Calculated properties

* rhombohedral CuVO₂ in No. 166: r2SCAN+rVV10 average volume per atom 10.7 A^3/atom
* A-site-ordered perovskite BiCu₃Fe₄O₁₂(310) slab: DFT (r2SCAN) surface energy γ 1.08 J/m^2
* monoclinic Sc(AsF₆)F₂ in No. 14: r2SCAN+rVV10 enthalpy of formation -3.04 eV per atom
* cubic Mn₂MoSi in No. 225, double counting: fixed, bands: r2scan, kelvin: 600: r2SCAN+DMFT at 600 K with a fixed double counting minimum of the magnetic-ion character at the VBM and at the CBM (DMFT, 0 if gapless or if the gap is set by a wide band) 0.00 %